Computed values

non-crystalline Ga2O3, O atom (bonded to 4 Ga; 2.93 Å from the defect) at interstitial H (charge -1; as a hydroxyl; nearest metals Ga at 2.4 Å, Ga at 2.6 Å, Ga at 2.8 Å, Ga at 2.8 Å and Ga at 2.9 Å)
functional: HSE06 on r²SCAN geometries
remark: such values missed their lab check; a learned potential made the glass; metals trap two of the electrons; the sign means little, as η is near 1
quadrupole coupling C_Q of ¹⁷O: 2.05 MHz

reaction (Cp)* → CHCHCHCHCH* on Co/Si-terminated CoSi2(110)
functional: harmonic transition-state theory on rev-vdW-DF2
remark: this method missed its lab check on barriers
log10 of the forward rate constant in s⁻¹ (200 °C): 5.4
log10 of the forward rate constant in s⁻¹ (300 °C): 6.9
log10 of the forward rate constant in s⁻¹ (400 °C): 7.9
log10 of the backward rate constant in s⁻¹ (300 °C): 5.8

non-crystalline In-Ga oxide of metal composition In:Ga = 1:2, O atom (neighbours Ga at 1.90 Å (which has 4 O), Ga at 2.02 Å (6 O), In at 2.08 Å (5 O), In at 2.49 Å (6 O)), pristine, quenched model 6, 1 eV broadening, energies calibrated against the measured ZnO peak
functional: r²SCAN with half a core hole
remark: not checked against measurements; a learned potential made the glass
peak cross-section of the O K-edge absorption (1st of 3 peaks): 1.00 Mb
peak cross-section of the O K-edge absorption (2nd of 3 peaks): 0.98 Mb
peak cross-section of the O K-edge absorption (3rd of 3 peaks): 1.07 Mb

HfO2(-111) (monoclinic, hydroxylated, 2.3 terminal OH + 2.3 bridging OH + 2.3 H2O per nm²), surface O atom (bonded to H and 3 Hf; donating an H bond to O; 1.5 Å below the adsorbate-free surface's top heavy atom) beside reacted acetylacetone (enol) (split into C5H7O2 (on Hf) and H (on O)), at a coverage of 0.76/nm²
functional: HSE06 ΔSCF on r²SCAN+rVV10 geometries
remark: its lab check passed, but had no case like this; other products may be lower
core-level O 1s binding energy (from the vacuum level of the adsorbate-free surface, calibrated to one measured line): 536.37 eV
core-level O 1s binding-energy shift (relative to the substrate's own line): 1.65 eV

CH3CH2C on Al-terminated Ni2Al3(10-11)
functional: RPBE//rev-vdW-DF2
remark: the same calculation in rev-vdW-DF2 missed its lab check
formation energy (against CH4(g) and H2(g)): 2.32 eV

a shorted capacitor of tetragonal (P4mm) PbZr0.5Ti0.5O3 (001) between Ir(001) electrodes, 17 cation planes thick, ending in (Zr,Ti)O2, ordered alloy, fcc Ir strained to fit the film, abrupt single-domain model
functional: r²SCAN+rVV10
remark: this method missed its lab check; carriers spilled into the film in r2SCAN+rVV10, so barriers and fields reflect a pinned band edge, not the interface; includes any change in the interface's bonding
change in the electron barrier on polarization switching (pointing away from the electrode minus toward it): 1.26 eV
effective screening length: 0.076 Å

Si, N–Se complex (NSi–SeSi), M_tot = 0 μ_B at q = +1, M_tot = 1 μ_B at q = 0
functional: DFT-r2SCAN
remark: depends on the cell's size
mass-weighted displacement ΔQ between the charge states (+1/0): 0.47 amu^½ Å
largest displacement of an atom between the charge states (+1/0): 0.02 Å

reaction SiH4* + F* → SiH3* + HF* on Si-terminated IrSi(011) (axes b < a < c) precovered with 5.1 F per nm², 1.57 nm² surface supercell
functional: optB88-vdW//rev-vdW-DF2
remark: the same calculation in rev-vdW-DF2 missed its lab check on clean surfaces' barriers; the barrier may be too high, as the path starts above the reactants' lowest state; DFT didn't follow the whole path; the clean surface's value is doubtful
energy of the transition state less that on the clean surface, both relative to the gas: 0.42 eV

HfZrO4 in Pc, W–O complex (W(Hf)–O(i)), polar orthorhombic phase, Hf and Zr in alternate (001) planes, charge -2, spin 1, about C1 symmetry, nucleus: Hf with 8 O at 2.07 to 2.35 Å, 3.5 Å from the atom with the most spin
functional: DFT-HSE06
remark: hardly checked against measurements for such a metal; the isotropic part lacks core polarization
isotropic ¹⁷⁷Hf hyperfine coupling a: 9.94 MHz
axial ¹⁷⁷Hf hyperfine coupling b (A∥ = a + 2b): 0.49 MHz

diamond (C), Al–Sn complex (AlC–SnC), charge 0, spin 1/2, about Cs symmetry, nucleus: C with 4 C at 1.52 to 1.55 Å, 4.19 Å from the atom with the most spin
functional: PBEsol on HSE06 geometries
isotropic ¹³C hyperfine coupling a: 14.9 MHz
axial ¹³C hyperfine coupling b (A∥ = a + 2b): 1.06 MHz
net spin on the atom (in its Voronoi cell): 0.011 electrons

reaction Ru(CH2CHCHCH2)(PhEt)* → Ru(PhEt)* + CH2CHCHCH2* on Ru(0001) precovered with 1.3 PhEt per nm², 1.59 nm² cell, PhEt: ethylbenzene
functional: optB88-vdW//rev-vdW-DF2
remark: the same calculation in rev-vdW-DF2 missed its lab check on clean surfaces' barriers; the barrier may be far too high, as the path may not begin at the reactant's lowest pose; DFT didn't follow the whole path
energy of the transition state relative to the gas-phase reactant: -2.14 eV
energy of the transition state less that on the clean surface, both relative to the gas: 0.52 eV

the aqueous cleavage of the Ge-H bond of GeH2(GeH3)-H (a cluster model of germanium) by acid hydrolysis with H3O⁺, 3 further explicit waters, etchant at 1 mol/L, direct path with no adduct
functional: ωB97M-V/SMD//B3LYP-D4
remark: this method missed its lab check
Gibbs energy of the reactant complex relative to the separated reactants (25 °C): 30.6 kJ/mol
Gibbs energy of the transition state relative to the separated reactants (Ge-O forms, Ge-H breaks and 2 H transfers, 25 °C): 144.1 kJ/mol
Gibbs energy of the product complex relative to the separated reactants (25 °C): 28.4 kJ/mol

F_O defect in a-In-Zn-O (In/Zn = 1/2), in place of an O atom that was bonded to four In atoms at 2.11, 2.13, 2.26 and 2.32 Å
functional: HSE06 (relaxed in HSE06)
remark: a learned potential made the glass; not checked against measurements; one site in one model; may include the glass's own relaxation; includes a lasting rearrangement of the glass
Fermi level, counted upwards from the conduction band minimum, at which the ion takes two electrons and parts into a neutral O vacancy and a distant ion (charge +1): 0.44 eV

ABC-type thermal ALD of Ni on Ni(111) (A = Ni(acac)2, B = O2, C = CH3OH), doses: 10 Pa for 2 s then 100 Pa for 10 s then 100 Pa for 10 s, with 5 s purges, acac: acetylacetonate
functional: a mean-field microkinetic model on r²SCAN+rVV10//rev-vdW-DF2 (worse than guessing on published processes)
remark: this model missed its lab check; the model has no sink for the precursor's carbon, so any that stays limits growth; saturation is unsure, as dense layers rebuild the surface
lowest temperature of the ALD window (scanned from 50 to 400 °C): 200 °C

bixbyite-phase In2O3(111) after hydroxylation, with 3.4 OH/nm² in bridging positions, surface In atom (bonded to 5 O; 1.4 Å below the adsorbate-free surface's top heavy atom) beside the adsorbed product of the step O-InMe2* + O3 → O-InMe(CH2-OOOH)* (earlier: InMe3 binds at O-H and loses Me as CH4), at a coverage of 0.56/nm²
functional: r²SCAN ΔSCF on r²SCAN+rVV10 geometries
remark: its lab check passed, but had no case like this; the product may have lower forms
core-level In 3d5/2 binding-energy shift (relative to the substrate's own line): 0.41 eV
initial-state part of the In 3d5/2 shift (relative to the substrate's own line): 0.35 eV
final-state (screening) part of the In 3d5/2 shift (relative to the substrate's own line): 0.06 eV

H_i in a-Sn-Zn-O (Sn:Zn = 1:2), 154-atom model no. 4
functional: HISS
remark: a learned potential made the glass; the activation energy is too high, to judge by measurements on In-Ga-Zn oxides
long-range migration barrier from the deepest site (charge +1): 0.98 eV

substitutional H on an O site in amorphous gallium tin oxide (Ga/Sn = 1/1), mean across sites
functional: DD-PBE0
remark: a learned potential made the glass; not checked against measurements
lowest single-hop barrier (charge +1, from H on metal to a hydroxyl): 1.18 eV

ZnSe, Al–Li complex (AlZn–LiZn), q = 0
functional: DFT-r2SCAN
Bader charge of Se (one atom 1.4 Å from the defect's centre): -1.16 e
Bader charge of Se (mean over 2 atoms 3.1 Å from the defect's centre): -1.05 e
Bader charge of Se (mean over 2 atoms 3.2 Å from the defect's centre): -0.89 e
Bader charge of Zn (mean over 4 atoms 3.5 Å from the defect's centre): 0.80 e
Bader charge of Se (one atom 4.2 Å from the defect's centre, the lower in value of 2 sorts there): -1.05 e
Bader charge of Se (one atom 4.2 Å from the defect's centre, the higher in value of 2 sorts there): -0.90 e

adsorbate-free Ge(100) with tilted dimers in a p(2×2) arrangement, band of the antisymmetric C-H stretch of CH3 bonded to Si (6 modes per cell) at the reacting site after the step SiMe3(NMe2) → SiMe3* + NMe2*, 1.3 nm² supercell
functional: DFT-PBEsol
remark: the product may have lower forms
harmonic wavenumber (intensity-weighted mean): 3028 cm-1

reaction AlI* → Al* + I* on Al/Cu-terminated θ-CuAl2(101)
functional: r²SCAN+rVV10//rev-vdW-DF2
remark: this method puts whole depositions too far uphill
reaction energy (each species adsorbed separately): -0.33 eV

α-quartz GeO2 in P3_121, N–H complex (N(O)–H(i)), charge +1, C1 symmetry, local vibrational mode: the highest of 3, mainly a stretch of N-H
functional: DFT-r2SCAN
isotope shift of the harmonic wavenumber (D in place of the defect's H): -873.1 cm-1
harmonic H/D wavenumber ratio (D in place of the defect's H): 1.367
isotope shift of the harmonic wavenumber (¹⁵N in place of ¹⁴N at the defect's N): -7.3 cm-1

β-Si3N4 in P63/m, Hf on Si's site, charge -2, no free-carrier scattering, averaged over directions
functional: PBEsol (partly with r²SCAN force constants) + T-matrix and Boltzmann transport
remark: the same calculation in r2SCAN missed its lab check on dopants that give free carriers; the defect's scattering is probably a little low; this method makes the pure crystal's conductivity far too high
lattice thermal conductivity at 300 K (1e17 defects/cm³): 162 W/(m K)
lattice thermal conductivity at 300 K (1e18 defects/cm³): 151 W/(m K)
lattice thermal conductivity at 300 K (1e19 defects/cm³): 104 W/(m K)
lattice thermal conductivity at 300 K (1e20 defects/cm³): 40.9 W/(m K)

orthorhombic ZrSi2 in Cmcm, La-on-Si substitution (LaSi), most favorable crystallographically distinct site
functional: optB86b-vdW on r²SCAN geometries
remark: not checked against measurements
solution energy (against bulk La and bulk Si): 3.35 eV

monoclinic ZrO2, Cl–N complex (ClO–NO), charge -1, spin 1/2, on the O site with 4 Zr at a mean 2.21 Å and the O site with 3 Zr at a mean 2.09 Å, about C1 symmetry, nucleus: Cl with 3 Zr at 2.42 to 2.63 Å, 2 O at 2.63 to 2.69 Å and 1 N at 2.70 Å, part of the defect, 2.42 Å from the atom with the most spin
functional: PBEsol on HSE06 geometries
remark: the isotropic part lacks core polarization; in a test radical the isotropic part was over 25% off the all-electron value
isotropic ³⁵Cl hyperfine coupling a: -2.29 MHz
axial ³⁵Cl hyperfine coupling b (A∥ = a + 2b): -0.34 MHz

a-SiO2 with 4.1 surface OH sites per nm², band of the N-C stretch of CH3 bonded to N (mixed with the N-C stretch of CH2 bonded to C and N; one mode per cell) at the reacting site after the step O-H* + (O)2Hf(NEtMe)2* → (O)3Hf(NEtMe)* + HNEtMe (earlier: Hf(NEtMe)4 binds at O-H and loses NEtMe as HNEtMe, then the grafted group loses NEtMe as HNEtMe to another O-H), 1.5 nm² supercell
functional: r²SCAN+rVV10
remark: such values missed their lab check in r2SCAN+rVV10; one small patch, and a learned potential made the glass; the product may have lower forms
harmonic wavenumber: 1168 cm-1

non-crystalline Ga-Zn oxide of metal composition Ga:Zn = 1:5, Zn atom (bonded to 5 O at 1.98 to 2.29 Å), pristine structure from quench run 6
functional: r²SCAN with semicore states
remark: such values missed their lab check; a learned potential made the glass
quadrupole coupling C_Q of ⁶⁷Zn: 16.7 MHz

rutile (TiO2), Rh-on-Ti substitution (RhTi), m = 2 μB (q = +1) and 1 μB (q = 0), metastable geometry for q = +1 and 0
functional: r²SCAN + one-dimensional multiphonon theory with HSE06 coupling
remark: depends on the cell's size; other routes probably dominate; such values missed their lab check badly, and real capture can be far faster
direct multiphonon capture cross-section at 300 K (electron capture at charge +1): 3e-23 cm²

GaN, Sn–H complex (Sn(Ga)–H(i)), charge +1, spin 1/2, about Cs symmetry, nucleus: Sn with 3 N at 2.07 to 2.08 Å, part of the defect and with the most spin
functional: DFT-HSE06
remark: this charge is never the stable one
net spin on the atom (in its Voronoi cell): 0.393 electrons
net s spin on the atom (in its PAW sphere): 0.228 electrons
net p spin on the atom (in its PAW sphere): 0.146 electrons
net d spin on the atom (in its PAW sphere): 0.001 electrons
net f spin on the atom (in its PAW sphere): 0.014 electrons

amorphous In-Ga oxide (In:Ga = 3:1), O atom (bonded to 2 In and 1 Ga; 3.36 Å from the defect) at interstitial H (charge -1; as a hydroxyl; nearest metals Ga at 2.3 Å, In at 2.6 Å, In at 2.8 Å, Ga at 3.0 Å and In at 3.3 Å)
functional: HSE06 on r²SCAN geometries
remark: such values missed their lab check; a learned potential made the glass; the structure isn't a minimum in HSE06; it may ionize in a larger cell; metals trap two of the electrons, and in HSE06 such forms are almost never as stable as charge +1; includes a lasting rearrangement of the glass
quadrupole coupling C_Q of ¹⁷O: 6.67 MHz

glassy Na2Si2O5, one triplet O2 molecule, at one cell's bottleneck, in a ring of 3 Na, 3 Si and 6 O atoms, centred 1.8 Å from the nearest atom of the undisturbed glass, closest contact O to Na 2.35 Å, at the transition state
functional: r²SCAN+rVV10
remark: a learned potential made the glass; bonds of the glass change; the search can miss sites where the gas takes an electron or reacts; one of the path's saddles is unconfirmed, so the barrier may be too low
Bader charge of the molecule: -0.12 e
share of the free molecule's spin that stays on it: 0.95
bond length in the molecule: 1.231 Å
largest displacement of an atom of the glass: 0.74 Å
strain energy of the glass: 0.54 eV

amorphous Ga-Zn oxide (Ga:Zn = 1:1), metal with a share of the trapped electrons at an O vacancy holding one H (charge -1; with two electrons trapped on metals)
functional: DFT-r2SCAN
remark: such values missed their lab check; a learned potential made the glass; some sites may ionize in a larger cell; some sites aren't minima in HSE06; some sites include a lasting rearrangement of the glass
size of the quadrupole coupling C_Q of ⁶⁷Zn (mean over 23 sites where that is Zn): 28.1 MHz
size of the quadrupole coupling C_Q of ⁶⁷Zn (lowest of 23 sites where that is Zn): 14.1 MHz
size of the quadrupole coupling C_Q of ⁶⁷Zn (highest of 23 sites where that is Zn): 54.0 MHz
scatter (1σ) of the size of the quadrupole coupling C_Q of ⁶⁷Zn (over 23 sites where that is Zn): 10.6 MHz
size of the quadrupole coupling C_Q of ⁶⁷Zn (mean over the 4 sites where it's bonded to 2 O): 44.5 MHz
size of the quadrupole coupling C_Q of ⁶⁷Zn (mean over the 18 sites where it's bonded to 3 O): 23.8 MHz

hexagonal SiC in P6_3mc, B_i at the 90° Si-core Shockley partial in the basal plane, 4H polytype, Burgers vector 1/3⟨1-100⟩, line along ⟨11-20⟩, glide plane (0001), core structure: glide set, with the single-period reconstruction, one defect per 12.3 Å of line
functional: HSE06 on r²SCAN geometries
remark: not checked against measurements
most stable charge state (at the core, Fermi level at mid-gap): 1 e
most stable charge state (in the bulk, Fermi level at mid-gap): 1 e
transition level above the bulk valence band (+1/0, at the core): 1.59 eV
transition level above the bulk valence band (0/-1, at the core): 1.89 eV
transition level above the bulk valence band (+3/+2, in the bulk): 1.02 eV
transition level above the bulk valence band (+2/+1, in the bulk): 1.48 eV